Computed values

compound	space group	method	result
Ni2PdBe3	P4/mmm	PBEsol	volume 9.4 Å³/atom
La7Lu	Fm-3m	r2SCAN+rVV10	calculated band gap 0.00 eV